At the r2SCAN+rVV10 level, OsK₂CsO₄ in #119 shows a theoretical band gap of 0.00 eV. According to sX-LDA, the (110) face of In₂GeS in #122 (4.2 Å film) has a theoretical band gap of 1.49 eV. At the HISS level, a slab cut parallel to the (010) plane of PtZr₂Ge (about 8 Å thick (on the ordered crystal's own axes), with Au for the outermost Pt) shows a theoretical band gap of 0.00 eV. At the LAK level, CoMoTi₂ in #123 shows a theoretical band gap of 0.00 eV. At the HSE06 level, GaCu₂AuMg₄ in #12 shows a theoretical band gap of 0.00 eV. According to HSE06, the (001) surface of ScSeS in C2/m (5.0 Å film) has a theoretical band gap of 2.18 eV. At the HISS level, the (110) face of RuV₃ in #225 (6.3 Å film) shows a theoretical band gap of 0.00 eV. According to HISS, the (110) face of AlInZr₂ in #123 (4.3 Å film) has a theoretical band gap of 0.00 eV. At the BEEF-vdW level, the (100) face of Hf₅CN₄ in #12 (18.5 Å film) shows a theoretical band gap of 0.00 eV. At the optB88-vdW level, Ti4Pd2Si3Ge in Amm2 shows a theoretical band gap of 0.00 eV. At the HSE06 level, the (001) surface of K2TlBr3 in Immm (13.9 Å film) shows a theoretical band gap of 4.36 eV. At the HISS+SOC level, SnPdScLi in #216 shows a theoretical band gap of 0.56 eV. According to r2SCAN, VAg₂BaSeS₃ in #1 has a theoretical band gap of 0.00 eV. According to HSE06, Se2O in C2 has a theoretical band gap of 1.79 eV. At the PBEsol level, the (10-10) face of MoWC in #164 (5.3 Å film) shows a theoretical band gap of 0.00 eV. At the HISS level, the (100) face of AlPt₅ in #12 (17.2 Å film) shows a theoretical band gap of 0.00 eV.